Compound	Space group	Theory	Mean atomic volume [A^3/atom]
V2Ni5Pt5	C2/m	DFT-r2SCAN	13
Sr2CaPd3Sb4	P-4m2	r²SCAN+rVV10	25